Calculated properties

## SmNbO4 (C2/c)
a search for hops corrected in HSE06 (with a learned potential, which alone relaxed some or all structures) results
remark: here with no correction for the supercell's size
migration barrier for O by vacancies along the easiest path, by HSE06: 0.71 eV

## Ba4Mn3O10 (Cmce)
a search for hops corrected in HSE06 (with a learned potential, which alone relaxed some or all structures) results
migration barrier for O by vacancies along the easiest path, by HSE06: 0.49 eV

## Sr2CuTeO6 (I4/m)
a search for hops corrected in HSE06 (with a learned potential, which alone relaxed some or all structures) results
migration barrier for O by vacancies along the easiest path, by HSE06: 1.53 eV

## Sr₃Ga₂O₆ (I4/mmm), ion: O, by: vacancy, directions: 1
a search for hops corrected in HSE06 (with a learned potential, which alone relaxed some or all structures) results
remark: here with no correction for the supercell's size
migration barrier for O by vacancies along the easiest path, by HSE06: 0.14 eV

## Ba8ZrTi7O24 (I4mm)
HSE06 (on a learned potential's structures, which DFT didn't relax again where its forces were small, with any size correction from that potential's own relaxations, and in HSE06's lattice) results
remark: here with no correction for the supercell's size
migration barrier for O by vacancies along the easiest path, by HSE06: 0.65 eV

## rock-salt NiO
a search for hops corrected in HSE06 (with a learned potential, which alone relaxed some or all structures) results
remark: here with no correction for the supercell's size
migration barrier for O by vacancies along the easiest path, by HSE06: 2.59 eV

## alpha-V₂O₅ (Pmmn), ion: O, by: vacancy, directions: 1
a search for hops corrected in HSE06 (with a learned potential, which alone relaxed some or all structures) results
remark: here with no correction for the supercell's size
migration barrier for O by vacancies along the easiest path, by HSE06: 1.54 eV

## ilmenite-type ZnSnO₃ (R-3)
HSE06 (on a learned potential's structures, which DFT didn't relax again where its forces were small, with any size correction from that potential's own relaxations, and in HSE06's lattice) results
remark: here with no correction for the supercell's size
migration barrier for O by vacancies along the easiest path, by HSE06: 0.99 eV

## orthorhombic perovskite SrSnO₃ (Pnma)
HSE06 (on a learned potential's structures, which DFT didn't relax again where its forces were small, with any size correction from that potential's own relaxations, and in HSE06's lattice) results
migration barrier for O by vacancies along the easiest path, by HSE06: 0.68 eV

## hexagonal BaTiO₃ (P6₃/mmc)
HSE06 (on a learned potential's structures, which DFT didn't relax again where its forces were small, with any size correction from that potential's own relaxations, and in HSE06's lattice) results
migration barrier for O by vacancies along the easiest path, by HSE06: 1.44 eV

## Ba₃NiTa₂O₉ (P-3m1), ion: O, by: vacancy, directions: 1
a search for hops corrected in HSE06 (with a learned potential, which alone relaxed some or all structures) results
migration barrier for O by vacancies along the easiest path, by HSE06: 0.73 eV

## NiTeO₄ (P2₁/c), ion: O, by: vacancy, directions: 1
a search for hops corrected in HSE06 (with a learned potential, which alone relaxed some or all structures) results
migration barrier for O by vacancies along the easiest path, by HSE06: 1.82 eV

## SrIr₂O₆ (P-31m)
a search for hops corrected in HSE06 (with a learned potential, which alone relaxed some or all structures) results
migration barrier for O by vacancies along the easiest path, by HSE06: 1.32 eV

## ZrSnO₃ (R-3)
a search for hops corrected in HSE06 (with a learned potential, which alone relaxed some or all structures) results
remark: here with no correction for the supercell's size
migration barrier for O by vacancies along the easiest path, by HSE06: 0.64 eV

## Hg₂NiTeO₆ (R-3)
a search for hops corrected in HSE06 (with a learned potential, which alone relaxed some or all structures) results
remark: here with no correction for the supercell's size
migration barrier for O by vacancies along the easiest path, by HSE06: 1.52 eV

## MnTiO₃-I
a search for hops corrected in HSE06 (with a learned potential, which alone relaxed some or all structures) results
remark: here with no correction for the supercell's size
migration barrier for O by vacancies along the easiest path, by HSE06: 0.75 eV